compound  symmetry  method  result
orthorhombic RhPd2Sn2  Cmc21  r2SCAN  number of electrons in occupied 4d states per Rh atom 8.5; Rh 4d-band center vs. EF (occupied states) -2.32 eV; number of electrons in occupied 4d states per Pd atom 9.4; Pd 4d-band center vs. EF (occupied states) -3.34 eV; number of electrons in occupied 5s states per Sn atom 1.4; Sn 5s-band center vs. EF (occupied states) -8.10 eV
rhombohedral Sr2Pd6AlP  R-3m  r2SCAN  number of electrons in occupied 4d states per Pd atom 9.4; Pd 4d-band center vs. EF (occupied states) -2.79 eV; number of electrons in occupied 3p states per Al atom 2.3; Al 3p-band center vs. EF (occupied states) -2.55 eV; number of electrons in occupied 3p states per P atom 3.8; P 3p-band center vs. EF (occupied states) -4.16 eV
SrNiP  P213  r2SCAN  number of electrons in occupied 3d states per Ni atom 9.0; Ni 3d-band center vs. EF (occupied states) -2.01 eV; number of electrons in occupied 3p states per P atom 4.4; P 3p-band center vs. EF (occupied states) -3.58 eV
orthorhombic Fe2NiPd6  Fmmm  r2SCAN  number of electrons in occupied 3d states per Fe atom 6.4; Fe 3d-band center vs. EF (occupied states) -4.04 eV; number of electrons in occupied 3d states per Ni atom 8.8; Ni 3d-band center vs. EF (occupied states) -1.92 eV; number of electrons in occupied 4d states per Pd atom 9.3; Pd 4d-band center vs. EF (occupied states) -3.06 eV
hexagonal Sr3AuSn3Bi2  P-62m  r²SCAN+rVV10  number of electrons in occupied 5d states per Au atom 9.7; Au 5d-band center vs. EF (occupied states) -4.96 eV; number of electrons in occupied 5s states per Sn atom 1.7; Sn 5s-band center vs. EF (occupied states) -6.96 eV; number of electrons in occupied 5p states per Sn atom 2.9; Sn 5p-band center vs. EF (occupied states) -2.66 eV
Zr4Nb2Au3C3  C2/c  r2SCAN  number of electrons in occupied 4d states per Zr atom 2.9; Zr 4d-band center vs. EF (occupied states) -2.71 eV; number of electrons in occupied 4d states per Nb atom 4.1; Nb 4d-band center vs. EF (occupied states) -2.84 eV; number of electrons in occupied 5d states per Au atom 9.6; Au 5d-band center vs. EF (occupied states) -4.77 eV
La6Sb4O12Te3  Fd-3m  r2SCAN  number of electrons in occupied 5d states per La atom 1.2; barycentre of the filled part of the La 5d band referenced to the valence band edge Ev -4.87 eV; number of electrons in occupied 4f states per La atom 0.2; barycentre of the filled part of the La 4f band referenced to the valence band edge Ev -4.00 eV; number of electrons in occupied 5s states per Sb atom 1.5; barycentre of the filled part of the Sb 5s band referenced to the valence band edge Ev -8.17 eV
hexagonal InTa4S8  P63/mmc  r2SCAN  number of electrons in occupied 5s states per In atom 1.9; In 5s-band center vs. EF (occupied states) -2.97 eV; number of electrons in occupied 5p states per In atom 0.8; number of electrons in occupied 5d states per Ta atom 3.9; number of electrons in occupied 3p states per S atom 4.4; S 3p-band center vs. EF (occupied states) -3.50 eV